Calculated properties

α-quartz SiO2(10-10) with 7.6 vicinal silanols per nm², reaction O-H* + HfCl4 → O-HfCl3* + HCl (first ligand exchange), 1.31 nm² cell | r²SCAN+rVV10 (remark: not checked against measurements) | E_ads before reaction (negative = bound) -1.02 eV | overall reaction energy, from separated reactants to separated products -0.37 eV | best-site reaction energy including product desorption, from separated reactants to separated products (best of the sites found) -0.49 eV | reaction energy to the adsorbed product state, referenced to the separated reactants, before desorption -0.33 eV | desorption energy of the volatile product -0.04 eV
adsorbed CHCHC on the Si-terminated (011) facet of PtSi (axes chosen so that b < a < c) | r²SCAN+rVV10//rev-vdW-DF2 (remark: the same calculation in rev-vdW-DF2 missed its lab check) | formation energy w.r.t. CH₄(g) + H₂(g) 5.26 eV
bare TiN(100), reaction C6H6 → C6H5* + H* (by C-H scission, on the surface's metal atoms), 1.16 nm² cell | r²SCAN+rVV10 (remark: not checked against measurements; its electronic state is in doubt) | reaction energy from the separated reactants to the adsorbed products 0.32 eV
B₂H₆ adsorbed on the fluorinated m-HfO₂(1̄11) surface with a surface F density of 18.3 nm⁻², coverage 0.76 per nm², intact | RPBE-D3//r²SCAN+rVV10 (remark: not checked against measurements; the surface is metastable, as it has a lower form) | electronic adsorption energy ΔE_ads, exothermic negative -0.20 eV
aqueous conversion of [Ta(C2H3O2)2(OH)3] (pentagonal bipyramidal, singlet, ligand bound by 4 carboxyl O) to [Ta(C2H3O2)(C2H4O2)(OH)4] (octahedral, singlet, ligand bound by 2 carboxyl O, protonated at carboxyl O), balanced by liquid water; ligand, in any protonation state: acetate | ωB97M-V/SMD//B3LYP-D4 with 12 explicit outer waters and a learned potential's vibrations (remark: not checked against measurements; unsure by about 10 kJ/mol) | standard-state Gibbs free energy change (25 °C) 3.0 kJ/mol
amorphous Si3N4 with 4.3 NH2 and 4.3 NH per nm², reaction N-H* + Hf(MeCp)2Me(OMe) → N-Hf(MeCp)2(OMe)* + CH4 (Hf(MeCp)2Me(OMe) = methoxo(methyl)bis(methylcyclopentadienyl)hafnium), 1.16 nm² cell | rev-vdW-DF2//r²SCAN+rVV10 (remark: r2SCAN+rVV10 missed its lab check on barriers; its edge-sharing tetrahedra may be unusually reactive; one patch of a glass that a learned potential made; the slab has a lower form) | transition-state energy relative to the adsorbed state 1.10 eV | ETS relative to the separated reactants 0.18 eV
CH₃CH(CH₃)OH on the (0001) surface of ruthenium | r²SCAN+rVV10//rev-vdW-DF2 (remark: the same calculation in rev-vdW-DF2 missed its lab check on binding energies) | harmonic free energy of adsorption at 10 Pa and 200 °C 0.12 eV | harmonic free energy of adsorption at 10 Pa and 300 °C 0.36 eV | harmonic free energy of adsorption at 10 Pa and 400 °C 0.61 eV
a-InGaZnO₄, O atom (neighbours Ga at 1.88 Å (which has 4 O), In at 2.06 Å (5 O), In at 2.10 Å (5 O); 2.52 Å from the defect) at an O vacancy holding one H (charge -1; as H on metal; the missing O was bonded to 1 In, 1 Ga and 1 Zn; nearest metals In at 1.9 Å, Ga at 2.1 Å, Zn at 2.1 Å, Ga at 2.8 Å and Ga at 3.2 Å) | r²SCAN ΔSCF (remark: not checked against measurements; a learned potential made the glass; it may ionize in a larger cell; metals trap two of the electrons, and in HSE06 such forms are almost never as stable as charge +1; without the cell's charged background, about 0.2 eV higher per unit of positive charge) | XPS chemical shift ΔEb of the O 1s level relative to its mean in the defect-free film 0.01 eV
Sn_6 on clean distorted-cubic TaN(100), lowest form found, unreacted with the surface | r²SCAN+rVV10 (remark: this method missed its lab check; the slab's magnetism may be an artefact; a cluster reacted with the surface in this method; a soft, vacancy-free slab, unlike the real crystal) | −E_form per atom of the adsorbed cluster, relative to isolated adatoms (positive = stable) 0.03 eV | adatom detachment energy (one atom, final state an isolated adatom) 0.10 eV | cohesive energy per atom of the adsorbed cluster, including its bonding to the surface, vs. free atoms (positive = bound) 3.59 eV | fragmentation energy into adsorbed clusters of 4 and 2 atoms 0.53 eV | fragmentation energy into adsorbed clusters of 3 and 3 atoms 0.70 eV
TiCl₃ adsorbed on the (131) surface of C54-phase TiSi₂ with mixed Si/Ti termination (lattice parameters a < b < c) | rev-vdW-DF2 (remark: this method missed its lab check) | adsorbate binding energy (negative = attractive) -4.41 eV | formation energy with Ti(s), HCl(g) and H₂(g) as reference states -7.08 eV
MgO, Br incorporated on the O sublattice (Br_O), charge +1, no free-carrier scattering, 1e20 defects/cm³ | r²SCAN + T-matrix and Boltzmann transport (remark: this method missed its lab check on dopants that give free carriers; the defect's scattering is probably a little low) | loss of lattice thermal conductivity (LTC) at 300 K 30 % | extra thermal resistivity at T = 300 K 7.9 m K/kW
disordered RuO2 layer on Ru(0001), with 3.8 OH per nm² (a model of ruthenium's native oxide), reaction O-H* + HfCl4 → O-HfCl3* + HCl at a full inhibitor layer of acetylacetone (enol) (bound by Hacac + OH* → C5H7O2* + H2O; 2.5 per nm²), less one molecule per cell,, 1.57 nm² cell, gas at 10 Pa | transition-state theory on r²SCAN+rVV10 (remark: not checked against measurements; an unconfirmed saddle; one patch of a glass that a learned potential made; with estimated vibrations) | log10 of net reaction events per site per second at 150 °C, disregarding competing reactions 4.2 | log10 of net reaction events per site per second at 250 °C, disregarding competing reactions 4.1 | log10 of net reaction events per site per second at 350 °C, disregarding competing reactions 4.1
wurtzite-phase GaN (0001) layer between two grounded N-terminated MoN (0001) contacts, 8 cation planes thick, NiAs-type MoN strained to fit the film, abrupt single-domain model, planes counted from the interface that the polarization points away from | r²SCAN+rVV10 (remark: not checked against measurements; an electrode reconstructed) | out-of-plane polar cation–anion displacement in cation layer 7 0.67 Å | out-of-plane polar cation–anion displacement in cation layer 8 0.69 Å
interstitial O in a non-crystalline In-Ga-Zn mixed oxide (In:Ga:Zn = 3:1:1 by moles of metal), mean over sites | DD-PBE0 (remark: a learned potential made the glass; not checked against measurements, and a related check on crystals missed) | Ec − ε(0/2-) 0.95 eV | ε(0/2-) − Ev 2.05 eV
the aqueous cleavage of the Si-H bond of SiH(GeH3)2-H (a cluster model of SiGe) by HF2⁻, 3 further explicit waters, etchant at 1 mol/L, associative path | ωB97M-V/C-PCM//B3LYP-D4 (remark: this method missed its lab check; the change with temperature is unreliable) | base-10 logarithm of the per-bond Eyring rate in s⁻¹ at 80 °C and an etchant concentration of 1 mol L⁻¹ -0.7
gaseous SnH2Br⁺, singlet, cation of: bromodihydridotin | ωB97X-D3(BJ) | Sn partial atomic charge (Hirshfeld) 0.88 e | per-atom H Hirshfeld charge 0.03 e | Br partial atomic charge (Hirshfeld) 0.07 e